DFT results

formula & symmetry & theory & calculated direct gap E$_g$^dir [eV] & calculated fundamental gap including spin–orbit effects [eV] \\
\hline
Na$_5$GaPb$_2$ & P2$_1$/m & r2SCAN & 0.60 & 0.00 \\